formula	space group	functional	result
Mg<sub>2</sub>Ag<sub>5</sub>Al<sub>5</sub>	No. 47	r2SCAN	interband ε<sub>2</sub> at 0.5 eV 88; interband ε<sub>2</sub> at 0.75 eV 55; interband ε<sub>2</sub> at 1 eV 40; interband ε<sub>2</sub> at 1.25 eV 31; interband ε<sub>2</sub> at 1.5 eV 31; interband ε<sub>2</sub> at 2 eV 25
Sc<sub>5</sub>TiCu<sub>6</sub>	No. 71	r2SCAN	interband ε<sub>2</sub> at 3 eV 9.0; interband ε<sub>2</sub> at 5 eV 7.5
MgRhCuIn	No. 47	r2SCAN	interband ε<sub>2</sub> at 0.5 eV 40; interband ε<sub>2</sub> at 0.75 eV 32; interband ε<sub>2</sub> at 1 eV 21; interband ε<sub>2</sub> at 1.25 eV 12; interband ε<sub>2</sub> at 1.5 eV 8.1; interband ε<sub>2</sub> at 2 eV 8.1
V<sub>4</sub>Ru<sub>5</sub>Si	No. 123	r2SCAN	interband ε<sub>2</sub> at 3 eV 31; interband ε<sub>2</sub> at 5 eV 12
Sr<sub>3</sub>Zn<sub>2</sub>Bi<sub>4</sub>	No. 12	r2SCAN+rVV10	interband ε<sub>2</sub> at 0.5 eV 27; interband ε<sub>2</sub> at 0.75 eV 24; interband ε<sub>2</sub> at 1 eV 16; interband ε<sub>2</sub> at 1.25 eV 11; interband ε<sub>2</sub> at 1.5 eV 11; interband ε<sub>2</sub> at 2 eV 12
ScCuSi<sub>2</sub>	No. 63	r2SCAN	interband ε<sub>2</sub> at 3 eV 16; interband ε<sub>2</sub> at 5 eV 9.2
ordered Ta<sub>2.5</sub>Nb<sub>0.5</sub>Mo<sub>2</sub>	No. 123	r2SCAN	interband ε<sub>2</sub> at 3 eV 19; interband ε<sub>2</sub> at 5 eV 18
CrAl<sub>4</sub>	No. 87	r2SCAN	interband ε<sub>2</sub> at 0.5 eV 64; interband ε<sub>2</sub> at 0.75 eV 60; interband ε<sub>2</sub> at 1 eV 71; interband ε<sub>2</sub> at 1.25 eV 58; interband ε<sub>2</sub> at 1.5 eV 44; interband ε<sub>2</sub> at 2 eV 34
Sc2Al3Si2	C2/m	r2SCAN	interband ε<sub>2</sub> at 0.5 eV 37; interband ε<sub>2</sub> at 0.75 eV 32; interband ε<sub>2</sub> at 1 eV 32; interband ε<sub>2</sub> at 1.25 eV 30; interband ε<sub>2</sub> at 1.5 eV 29; interband ε<sub>2</sub> at 2 eV 27
FeNi<sub>2</sub>	No. 71	r2SCAN	interband ε<sub>2</sub> at 0.5 eV 28; interband ε<sub>2</sub> at 0.75 eV 18; interband ε<sub>2</sub> at 1 eV 20; interband ε<sub>2</sub> at 1.25 eV 28; interband ε<sub>2</sub> at 1.5 eV 35; interband ε<sub>2</sub> at 2 eV 29
SnP<sub>3</sub> (tin triphosphide)	No. 166	r2SCAN	interband ε<sub>2</sub> at 3 eV 15; interband ε<sub>2</sub> at 5 eV 13
YIrAsO	No. 129	r2SCAN	interband ε<sub>2</sub> at 3 eV 8.9; interband ε<sub>2</sub> at 5 eV 7.7